Calculated properties

DFT-r2SCAN predicts that Sn in hcp Ru at the symmetric tilt grain boundary with boundary plane (20-21) and rotation axis [1-210] (solute on the Ru site 1.3 Å away from the interface plane, boundary area of 0.72 nm² per solute atom) (remark: this method missed its lab check) has a segregation energy relative to a substitutional site in bulk Ru (negative = favorable segregation) of -0.50 eV.